## Sc<sub>2</sub>Fe<sub>3</sub>Si<sub>3</sub> (space group P4/nmm, No. 129)
r2SCAN results
maximum on-site magnetic moment: 2.60 μ_B
net magnetization: 0.53 T
modulus of the electron spin polarization P(E<sub>F</sub>): 13 %
ferromagnetic stabilization energy relative to the lowest competing magnetic order: -5 meV per magnetic atom